Sr2AuN [R-3m] / hybrid DFT (HSE06) / calculated energy gap 1.25 eV
CuCd2GaS4 [I-4] / MVS / electron effective mass m* 0.19 m_0
ordered Sn0.4Ge0.6Se0.2Te0.8 [R3m], -1.6% biaxial strain in the (11-20) plane / rev-vdW-DF2 / V/N 29.0 A^3/atom
RbGaBr6 [P1] / DFT (PBEsol) / min. optical phonon freq. at Γ (imag. as negative) 17.56 cm-1 / average high-frequency dielectric constant 3.167 / n_avg (long-wavelength limit, mean over directions) 1.780
Ti3Nb2Pd [P4/mmm] / DFT (PBEsol) / ab-plane ρ × λ 5.790 10⁻¹⁶ Ω m² / out-of-plane (c-axis) ρλ product 21.49 10⁻¹⁶ Ω m² / Voigt-Reuss-Hill Poisson ratio ν_VRH 0.376 / polycrystalline longitudinal elastic wave velocity vl 5.318 km/s / transverse wave speed cT in a polycrystalline solid 2.368 km/s / elastic-constant Debye temperature TD 314.2 K
Cs3AuI2 [I4/mmm] / PET-MAD-S 1.6 (machine-learned potential) / V/N 54.9 A^3/atom
ordered In0.5Al0.5N [R-3m], +3.6% biaxial strain in the (0001) plane / DFT (PBEsol) / min. optical phonon freq. at Γ (imag. as negative) 170.4 cm-1
Mg3In2O6 [R3m] / DFT (r2SCAN) / V/N 12.7 A^3/atom
Ag2Ni3Zn [P4/mmm] / DFT (PBEsol) / DOS near EF (about ±0.2 eV) 0.907 states/eV per atom / Voigt–Reuss–Hill shear modulus 49.46 GPa / Hill-averaged Young's modulus 134.9 GPa / C11 228.0 GPa / C12 112.0 GPa / C13 157.5 GPa
V2PdAuS4 [P-3m1] / DFT (PBEsol) / compression modulus 128 GPa
beta-SrCN2 [R-3m], at 2 GPa / rev-vdW-DF2 / calculated smallest direct gap 4.053 eV
Na2BrCl [Cmmm] / HSE06+BSE / binding energy E_bind of the lowest momentum-direct exciton 1.294 eV / EX (lowest bright state) 4.371 eV / BSE refractive index at 589 nm 1.678
rock-salt CdS [Fm-3m], -1% biaxial strain in the (001) plane / DFT (PBEsol) / strain energy 2.207 meV atom⁻¹ / average in-plane stress (σxx + σyy)/2 (tensile > 0) -1.699 GPa
Ga5N2AsSb2 [Cm] / DFT (r2SCAN) / ΔEf -0.13 eV atom⁻¹
YAlTe3 [P21/m] / PET-OMAD-S+D3(BJ) (machine-learned potential) / ΔEf -0.77 eV atom⁻¹
In2Al5Sb7 [R3m] / DFT (PBEsol) / calculated smallest direct gap 0.724 eV
FeLa2TiO6 [P21/c] / DFT (r2SCAN) / ΔEf -3.22 eV atom⁻¹
Ag2CuTaTe4 [P-42m] / DFT (PBEsol) / compression modulus 26 GPa
Ti6ZnAl [Pm-3] / DFT (PBEsol) / min. optical phonon freq. at Γ (imag. as negative) 151.8 cm-1 / EPC constant λ 0.213 / electron mean free path at room temperature 6.125 nm
Y2RhAgAl4 [Amm2] / DFT (r2SCAN) / lattice parameter a 6.948 Å / lattice parameter b 4.285 Å / cell length c 10.33 Å / crystallographic density Dx 5.362 g/cm3 / mean nearest-neighbor separation 2.665 Å
HgZn2S3 [R3m] / DFT (r2SCAN) / electron effective mass m* 0.14 m_0
ordered Mg0.75Zn0.25Se [R-3m] / PET-OMAD-S (machine-learned potential) / ΔEf -1.04 eV atom⁻¹
Ag3AlGa2Se6 [C2] / SevenNet-0 (machine-learned potential) / transverse wave speed cT in a polycrystalline solid 1.604 km/s / elastic-constant Debye temperature TD 182.5 K
SnGeBi2Te5 [R3m] / optB86b-vdW / V/N 33.0 A^3/atom
γ-GaSe [R3m], +1.5% shear strain between [11-20] and [1-100] / rVV10 / strain energy 0.573 meV atom⁻¹ / shear stress component 0.478 GPa
ZnIn2ZrN4 [I-4], on the lattice of ZnSc2ZrN4 / hybrid DFT (HSE06) (remark: without LO-TO splitting) / highest phonon wavenumber at q = 0 (without LO–TO splitting) 722 cm-1
Pd2CuIn [P4/mmm], on the lattice of Ag2CuIn / WC (remark: doubtful) / ⟨vF⟩ 4.448 10⁵ m/s
Cs2PbCl2At2 [I4/mmm], +2% uniaxial strain along [110] / hybrid DFT (HSE06) / calculated smallest direct gap 3.036 eV
ScAlF6 [Fm-3m] / SOGGA11 / calculated smallest direct gap 6.004 eV
ordered SrSn2Te2.5S0.5 [C2/m] / SOGGA (remark: doubtful: the cells may differ in a second way, such as a distortion that only some of them made, so their differences needn't come from the stated change) / average high-frequency dielectric constant 23.39
ordered MgPb2Te0.5S0.5Se2 [C2/m] / DFT (r2SCAN) / V/N 27.0 A^3/atom
SnSi3CGe3 [Pmm2] / DFT-LDA (remark: without LO-TO splitting) / highest phonon wavenumber at q = 0 (without LO–TO splitting) 728 cm-1